DFT results

rhombohedral MgAl2N2(11-20) surface (R-3m, No. 166), 4.5-Å-thick slab by DFT-PBE → mean distance to the closest neighbouring atom 1.889 Å, separation of the film's two opposite outermost atomic planes 3.490 Å, closest atom–atom distance 1.822 Å
Au3Zn (Pm-3m), (111) surface, 4.6 Å film by DFT-PBEsol → mean distance to the closest neighbouring atom 2.793 Å, separation of the film's two opposite outermost atomic planes 2.454 Å, closest atom–atom distance 2.793 Å
PtCu2 (I4/mmm), (100) surface, 5.5 Å film by DFT-PBEsol → mean distance to the closest neighbouring atom 2.501 Å, separation of the film's two opposite outermost atomic planes 4.053 Å, closest atom–atom distance 2.450 Å
β-lutetium pyrosilicate(110) surface, 16.0-Å-thick slab by DFT-PBE → mean distance to the closest neighbouring atom 1.744 Å, separation of the film's two opposite outermost atomic planes 14.97 Å, closest atom–atom distance 1.627 Å
hexagonal BaSn3(0001) surface (P6_3/mmc, No. 194), 10.8-Å-thick slab by DFT-PBEsol → mean distance to the closest neighbouring atom 3.139 Å, separation of the film's two opposite outermost atomic planes 8.171 Å, closest atom–atom distance 2.984 Å
FeCoB (Ima2), (010) surface, 10.0 Å film by DFT-PBEsol → mean distance to the closest neighbouring atom 2.035 Å, separation of the film's two opposite outermost atomic planes 8.963 Å, closest atom–atom distance 1.849 Å
rutile (titanium dioxide), (101) surface plane, 5.0-Å-thick slab by DFT-PBEsol → mean distance to the closest neighbouring atom 1.798 Å, separation of the film's two opposite outermost atomic planes 3.945 Å, closest atom–atom distance 1.791 Å
trigonal Ni2In3(0001) surface (P-3m1, No. 164), 5.3-Å-thick slab by DFT-PBEsol → mean distance to the closest neighbouring atom 2.650 Å, separation of the film's two opposite outermost atomic planes 3.695 Å, closest atom–atom distance 2.640 Å
zeta-Fe2N-type ditungsten carbide(010) surface, 6.0-Å-thick slab by DFT-PBEsol → mean distance to the closest neighbouring atom 2.069 Å, separation of the film's two opposite outermost atomic planes 4.666 Å, closest atom–atom distance 2.037 Å
rock-salt zirconium carbide(001) surface, 14.0-Å-thick slab by DFT-r2SCAN → mean distance to the closest neighbouring atom 2.309 Å, separation of the film's two opposite outermost atomic planes 11.73 Å, closest atom–atom distance 2.246 Å
orthorhombic VMo3(010) surface (Cmmm, No. 65), 4.4-Å-thick slab by DFT-PBEsol → mean distance to the closest neighbouring atom 2.520 Å, separation of the film's two opposite outermost atomic planes 2.130 Å, closest atom–atom distance 2.457 Å
orthorhombic ordered BaSi1.5Ge0.5(010) surface (Imm2, No. 44), 4.7-Å-thick slab by DFT-PBEsol → mean distance to the closest neighbouring atom 2.655 Å, separation of the film's two opposite outermost atomic planes 3.517 Å, closest atom–atom distance 2.347 Å